Calculations on triclinic MgGaScSe₂STe (space group P1, #1) with revTPSS yield a calculated smallest direct gap of 1.634 eV.
With PET-OMat-S (machine-learned potential), we obtain for LaOsAl$_4$ (space group Pmma) a volume of 19.6 Å³ per atom.
With HSE, we obtain for Zr3MoC4 (space group I4/mmm) a calculated band gap of 0.00 eV.
Calculations on Ir3Ag4Cu (space group P2/m) with MS1 (remark: doubtful: it includes the strain energy of another functional's geometry) yield a formation energy of 0.50 eV per atom.
Calculations on Sc3Ga2Al2N7 (space group R3m) (+2.4% uniaxial strain along [11-20], other dimensions held) with GGA-PBEsol yield a calculated smallest direct gap of 1.270 eV.
With HSE, we obtain for YScCTe (space group P6$_3$mc) (on the lattice of YScCSe) a calculated band gap of 0.00 eV.
With GGA-PBEsol, we obtain for Ti$_2$Co$_3$Ni$_2$Al$_3$ (space group P4mm) (on the lattice of Ti2Ru3Ni2Al3) a net magnetic moment of 0.23 μB per atom.
With r²SCAN, we obtain for Ba$_2$SnTiO$_6$ (space group Fm$\bar{3}$m) a density of 6.635 g/cm³, a mean distance to the nearest neighbour of 2.173 Å, a lattice constant a of 8.132 Å and a shortest distance from Sn to another atom of 2.081 Å.
With GGA-PBEsol, we obtain for MnWN$_2$ (space group P6$_3$/mmc) a bulk modulus of 314 GPa.
Calculations on Ir$_7$Cd (space group Fm$\bar{3}$m) with GGA-PBEsol yield a lowest optical phonon at the zone centre (negative if imaginary) of 69.39 cm⁻¹.
Calculations on Ca$_2$AgGe$_2$ (space group C2/m) with MACE-MPA-0 (machine-learned potential) yield a shear modulus (Hill average) of 29.21 GPa, a Young's modulus (Hill average) of 73.66 GPa, a Poisson's ratio (Hill average) of 0.261, a longitudinal speed of sound in a polycrystal of 4.367 km/s, a transverse speed of sound in a polycrystal of 2.484 km/s and an elastic Debye temperature of 287.5 K.
Calculations on InSc$_2$BSb$_4$ (space group P$\bar{4}$m2) with GGA-PBEsol yield a calculated band gap of 0.00 eV.
With r²SCAN, we obtain for Mg$_2$Cd$_3$SSe$_4$ (space group Imm2) (remark: without LO-TO splitting) a highest zone-center phonon frequency of 308 cm⁻¹.
Calculations on LiVRhTl (space group F-43m) with sX-LDA yield a calculated smallest direct gap of 0.661 eV.
With r²SCAN+D3(BJ), we obtain for TiNbSe (space group P4/nmm) a volume of 18.2 Å³ per atom.
Calculations on OsP$_4$ (space group C222$_1$) with r²SCAN yield a hole mass (harmonic mean over directions) of 0.368 m_e.
With GGA-PBEsol, we obtain for PdCu (space group Pmmn) (on the lattice of PdAg) a bulk modulus of 64 GPa.
Calculations on Co$_5$Ni$_3$ (space group Cmmm) with MEAM (force field) yield a shear modulus (Hill average) of 93.97 GPa, a Young's modulus (Hill average) of 245.1 GPa, a Poisson's ratio (Hill average) of 0.304, a longitudinal speed of sound in a polycrystal of 6.139 km/s, a transverse speed of sound in a polycrystal of 3.256 km/s and an elastic Debye temperature of 486.8 K.
With r²SCAN, we obtain for Mn3GaVSe8 (space group R3m) (-0.5% biaxial strain in the (0001) plane) (remark: doubtful) a density of states within about 0.4 eV of the Fermi level of 0.270 states/eV per atom, a spin polarisation near the Fermi level of 48.80 % and a largest spin moment on one atom of 2.975 μB.
With GGA-PBEsol, we obtain for Ta$_2$W$_9$Mo (space group P$\bar{3}$m1) (+1.6% biaxial strain in the (11-20) plane, other dimensions held) a calculated band gap of 0.00 eV.
Calculations on Sc$_4$RhAu$_2$Ga (space group R$\bar{3}$m) (at 1.5 GPa) with vdW-DF3-opt1 yield a density of states within about 0.2 eV of the Fermi level of 0.659 states/eV per atom.
With SCAN+rVV10, we obtain for Nb2NiPt (space group P2/m) (-0.75% biaxial strain in the (001) plane) a density of states within about 0.2 eV of the Fermi level of 0.933 states/eV per atom.
Calculations on PbFe$_4$As$_{10}$O$_{22}$ (space group P$\bar{1}$) (-1% biaxial strain in the (001) plane) with r²SCAN (remark: not the ground state) yield a largest spin moment on one atom of 4.083 μB.
With MACE-MPA-0+D3(BJ) (machine-learned potential), we obtain for SrMnSeO$_6$ (space group P312) a shear modulus (Hill average) of 48.79 GPa, a Young's modulus (Hill average) of 126.4 GPa, an elastic constant C11 of 213.7 GPa, an elastic constant C12 of 89.24 GPa, an elastic constant C13 of 59.74 GPa and an elastic constant C33 of 125.5 GPa.
With GGA-PBEsol, we obtain for TaZr$_2$C (space group Cmmm) a formation energy of -0.30 eV per atom.
Calculations on InBr$_2$I (space group P6$_3$/mmc) with GGA-PBEsol (remark: doubtful: two programs disagree under PBEsol) yield a volume of 44.8 Å³ per atom.
Calculations on Au$_2$SiSe$_3$ (space group Cmc2$_1$) with HSE (remark: doubtful: it relaxed to a cell whose proportions differ from the given one's by over 8%) yield a volume of 30.4 Å³ per atom.
With GGA-PBEsol, we obtain for Au2CdGeSe3Te (space group Cm) a volume of 26.6 Å³ per atom.
With r²SCAN, we obtain for Li2ThBi2 (space group P-3m1) (at 3 GPa) a mean electron effective mass of 0.39 electron masses.
Calculations on Sc$_2$InGaO$_6$ (space group R3) with MACE-MPA-0 (machine-learned potential) (remark: without LO-TO splitting) yield a highest zone-center phonon frequency of 617 cm⁻¹.
Calculations on Na$_2$NiSnO$_4$ (space group P2/m) (spins parallel) with HSE yield a net magnetic moment of 0.25 μB per atom.
With HSE, we obtain for Nb$_6$Fe$_7$ (space group R$\bar{3}$m) (at 2 GPa) a calculated band gap of 0.00 eV.